Calculated properties

We ran GGA-PBEsol on Cs2PtI6 [Fm-3m] and found that its average electron effective mass is 0.32 m_0. We ran DFT-LDA on HfTi3Ge4 [Pmmm] (+3.38% shear strain between [100] and [010]) and found that its density of electronic states g(E) within roughly 0.2 eV on either side of the Fermi level is 0.547 states/eV per atom, its strain energy per atom is 2.052 meV atom⁻¹ and its shearing stress is 1.208 GPa. When NiFeCaSi2 [I-4m2] ((001)-plane biaxial strain: -2%) is calculated with WC, the density of electronic states g(E) within roughly 0.2 eV on either side of the Fermi level is 0.446 states/eV per atom, the strain energy per atom is 9.613 meV atom⁻¹ and the mean biaxial stress (tension positive) is -5.204 GPa. We ran B3PW91 on IrSc3O6 [R-3] and found that its calculated energy band gap is 4.1 eV. When Ni2CuIn2 [P-3m1] is calculated with GGA-PBEsol, the formation energy is -0.1 eV per atom. We ran GGA-PBEsol on MnMg2Se3 [Imm2] (at 1 gigapascals) and found that its magnetization M is 0.8 Bohr magnetons per atom. We ran MACE-MPA-0 (machine-learned potential) on Al3Ni4Ti [I4/mmm] (remark: without LO-TO splitting) and found that its highest optical phonon frequency at Γ is 331 cm^-1. When NbZnAgO4 [I-4] (+1.5% biaxial strain parallel to (001), zero out-of-plane strain) is calculated with GGA-PBEsol, the calculated direct band gap is 2.499 eV.